Calculated properties

According to EAM (force field), Fe<sub>2</sub>CoNi in #160 (remark: doubtful: the cell is unstable against strain in DFT) has a polycrystalline shear modulus in the Voigt-Reuss-Hill approximation of 45.08 GPa, a polycrystalline Young's modulus (Hill) of 122.1 GPa, an elastic stiffness constant C<sub>11</sub> of 249.9 GPa, an elastic stiffness constant C<sub>12</sub> of 103.0 GPa, an elastic stiffness constant C<sub>13</sub> of 69.85 GPa and an elastic stiffness constant C<sub>33</sub> of 270.1 GPa.

At the PET-MAD-S 1.6 (machine-learned potential) level, CaAg<sub>6</sub>Ga<sub>4</sub> in #187 shows a polycrystalline shear modulus in the Voigt-Reuss-Hill approximation of 20.32 GPa, a polycrystalline Young's modulus (Hill) of 55.86 GPa, an elastic stiffness constant C<sub>11</sub> of 103.2 GPa, an elastic stiffness constant C<sub>12</sub> of 70.49 GPa, an elastic stiffness constant C<sub>13</sub> of 55.43 GPa and an elastic stiffness constant C<sub>33</sub> of 99.57 GPa.